With transition-state theory on HSE06-D3(BJ)//r²SCAN+rVV10, we obtain for the reaction acetone → acetone* (bound by its C and its O) on amorphous Al<sub>2</sub>O<sub>3</sub> with 7.2 OH/nm² (1.11 nm² supercell, gas pressure 10 Pa) (remark: r2SCAN+rVV10 missed its lab check on sticking probabilities; a lower path may exist; includes a surface proton's move; one patch of a glass that a learned potential made; the slab has a lower form) an activation energy for reaction out of the adsorbed state from the Arrhenius equation at 250 °C of 1.15 eV, a log10 of the forward rate constant from the adsorbed state (s⁻¹) at 250 °C of 0.9 and a log10 of the one-way (forward) rate per site in s⁻¹ at 250 °C, with no reverse reaction of -3.1. Calculations on one H2 molecule in Si<sub>44</sub>N<sub>62</sub>H<sub>26</sub> model of a-SiN:H with 20% hydrogen content (at one cell's bottleneck, in a ring of 10 Si and 10 N atoms, centred 1.68 Å from the nearest atom of the undisturbed glass, closest contact H to H 1.94 Å, at the transition state) with r²SCAN+rVV10 (remark: the glass is a bond-switching model) yield a net AIM charge on the molecule of -0.01 e, an internuclear distance of the molecule's bond of 0.740 angstrom, a displacement of the most displaced atom of the amorphous host of 0.28 angstrom and a host strain energy of 0.11 eV. With HSE06 on r²SCAN+rVV10 geometries, we obtain for wurtzite GaN with 33.3% Y on the cation sublattice (ε = 0% (biaxial), (0001) film, Ga<sub>32</sub>Y<sub>16</sub>N<sub>48</sub> SQS supercell, collective wurtzite-to-wurtzite inversion via the layered-hexagonal geometry) a calculated energy gap (at the transition state) of 2.66 eV. Calculations on an In atom (with a share of the trapped electrons; neighbours O at 2.11, 2.20, 2.28 and 2.28 Å; nearest metal In at 2.91 Å; 2.24 Å from the defect) at an O vacancy (charge 0; the missing O was bonded to 4 In; nearest metals In at 1.9 Å, In at 2.2 Å, In at 2.6 Å, In at 2.7 Å and Zn at 3.2 Å) in amorphous In-Ga-Zn oxide (In:Ga:Zn = 2:1:1) with r2SCAN meta-GGA (remark: not checked against measurements; a learned potential made the glass; with the core hole its sign may differ) yield an initial-state In 1s core-level binding energy shift relative to the In average in the defect-free film of 0.10 eV and an In 1s binding energy shift in the initial-state approximation, relative to the same atom without the defect of 0.01 eV. Calculations on trichloro(cyclopentadienyl)hafnium adsorbed on a full inhibitor layer of (dimethylamino)trimethylsilane (bound by SiMe3(NMe2) + H* → SiC3H9* + C2H7N; 2.5 per nm²), less one molecule per cell, on amorphous HfO<sub>2</sub> with 6.7 OH/nm² (1.19 nm² supercell, gas pressure 10 Pa) with transition-state theory on optB88-vdW//r²SCAN+rVV10 (remark: not checked against measurements; one patch of a glass that a learned potential made; with estimated vibrations) yield a log10(equilibrium coverage) of the molecularly adsorbed species at 250 °C, as a fraction of sites and with reactions neglected of -2.8. With DD-r²SCAN, we obtain for Si<sub>i</sub> in zinc blende SiGe (ordered alloy, total magnetic moment 1 μB for q = +1 and 0 μB for q = 0) (remark: one charge is never the lowest (negative U)) a mass-weighted displacement ΔQ between charge states +1 and 0 of 5.31 amu^½ Å and a maximum ionic displacement between the +1 and 0 charge states of 0.69 angstrom. Calculations on an O atom (in AlClHO; bonded to H and Al, and to Zn of the surface) of the adsorbed product of the step O-AlCl2* + H2O → O-AlCl(OH)* + HCl (earlier: AlCl3 monomer binds at O-H and loses Cl as HCl) on amorphous InGaZnO<sub>4</sub> with 6.9 OH groups/nm² (adsorption density 0.86 nm⁻²) with r²SCAN ΔSCF on r²SCAN+rVV10 geometries (remark: its lab check passed, but had no case like this; one small patch, and a learned potential made the glass; the surface is metastable, as it has a lower form; the product may have lower forms) yield a BE(O 1s) relative to E<sub>vac</sub> of the surface prior to adsorption (single-line experimental calibration) of 536.67 eV, an E<sub>B</sub>(O 1s) − E<sub>B</sub>(substrate O 1s) of 2.13 eV, an initial-state O 1s chemical shift referenced to the substrate signal of 0.48 eV and an O 1s final-state shift vs. the substrate line of 1.65 eV. With ωB97X-D3(BJ), we obtain for gaseous PH2(NMe2)⁺ (doublet, cation of: (dimethylamino)phosphine) an E<sub>ZPE</sub> of 2.744 eV. Calculations on Sn<sub>Al</sub> in B2 NiAl with RPBE (remark: not checked against measurements) yield a one third of the trace of the isotropic elastic dipole tensor, Tr(P)/3 (positive if the defect expands the lattice) of 7.5 eV. With RPBE + defect scattering theory, we obtain for N<sub>i</sub> in Ag (Fm-3m, #225) a specific residual resistivity (dilute limit) of 9.67 μΩ cm per at.%. With r2SCAN meta-GGA, we obtain for LaOsSi<sub>3</sub> (I4mm, #107) (r2SCAN-optimized geometry) a ρλ along the a axis at constant λ of 22.4 ×10⁻¹⁶ Ω m², a ρλ along the c axis at constant λ of 12.3 ×10⁻¹⁶ Ω m² and a constant-mean-free-path ρλ (harmonic mean over the three principal axes) of 17.6 ×10⁻¹⁶ Ω m². Calculations on cleavage of SiCl<sub>3</sub>CH<sub>2</sub>CHCH<sub>2</sub>* into CH<sub>2</sub>CHCH<sub>2</sub>* and SiCl<sub>3</sub>* on δ-Ni<sub>2</sub>Si(100) terminated by Ni (axis convention b < a < c) with rev-vdW-DF2 yield a r(C···Si) of the scissile bond in the transition structure of 2.44 angstrom, a magnitude of the TS imaginary frequency with the slab atoms held fixed of 247 cm-1, a q<sub>ads</sub>(TS), net Bader charge of -0.49 e and a change in forward activation energy on including zero-point energy of -0.06 eV. Calculations on Al_Ga at the (11-20) prismatic stacking fault in GaN (P6<sub>3</sub>mc, #186) (displacement vector 1/2[1-101], charge state 0) with r2SCAN meta-GGA (remark: not checked against measurements) yield a segregation energy at the site closest to the fault plane (negative = bound) of 0.019 eV and an E<sub>seg</sub> at the most stable site near the fault, negative for binding of -0.055 eV. Calculations on an N atom (in C2H6N; bonded to 2 C, and to Ga of the surface) of the adsorbed product of the step SiMe3(NMe2) → SiMe3* + NMe2* on GaAs(110) (clean surface) (adsorption density 0.74 nm⁻²) with PBEsol ΔSCF on r²SCAN+rVV10 geometries (remark: not checked against measurements; the product may have lower forms) yield a N 1s core-level shift relative to N bonded to 2 C and one Si in gas-phase SiMe3(NMe2) of -1.62 eV. Calculations on the band of the bend of GeH bonded to two Si (mixed with the bend of H bonded to Ge and Si; the higher in wavenumber of 2 such; one mode per cell) at the reacting site after the step H* + H* → H2(g) (with both atoms from the first of two neighbouring top atoms that aren't dimerised (SiH-H and GeH-H); each site atom also has an outer H) on Si(001)-(2×1):H surface (2.4 nm² surface cell) with rev-vdW-DF2 (remark: not checked against measurements; the product may have lower forms) yield an integrated IR absorption intensity per cell, polarised along the surface normal of 0.0 km/mol. Calculations on the reaction O-H* + MgCp2 → O-Mg(C5H5)* + CpH (first ligand exchange) on hydroxylated β-Ga<sub>2</sub>O<sub>3</sub>(010) with a terminal-OH coverage of 5.8 per nm² and a bridging-OH coverage of 5.8 per nm² (1.37 nm² supercell) with r²SCAN+rVV10 yield a zero-point energy correction to the activation energy from the adsorbed state of -0.12 eV, a ZPE contribution to the saddle-point energy relative to the separated reactants of -0.15 eV, a zero-point correction to E<sub>ads</sub> before reaction of -0.03 eV and a zero-point correction to ΔE<sub>rxn</sub>, from the separated reactants to the separated products of -0.05 eV.